{"formula": "monoclinic AlBP2", "sg": "C2/m", "case": "+2% uniaxial strain parallel to [010]", "xc": "rev-vdW-DF2", "density of states within about 0.4 eV of the Fermi level [states/eV per atom]": 0.082, "energy relative to the unstrained cell [meV/atom]": 4.254, "uniaxial stress, positive in tension [GPa]": 4.419}
{"formula": "rhombohedral Sc2Ge3Se6", "sg": "R3m", "xc": "r²SCAN+rVV10", "density of states within about 0.4 eV of the Fermi level [states/eV per atom]": 0.180}
{"formula": "trigonal Sn3C2Ge", "sg": "P3m1", "case": "pressurized to 4 GPa", "xc": "rVV10", "density of states within about 0.4 eV of the Fermi level [states/eV per atom]": 0.209}
{"formula": "monoclinic Sn4Si4C5Ge3", "sg": "Pm", "case": "(100)-plane biaxial strain: -2.25%", "xc": "r²SCAN+rVV10", "density of states within about 0.4 eV of the Fermi level [states/eV per atom]": 0.132}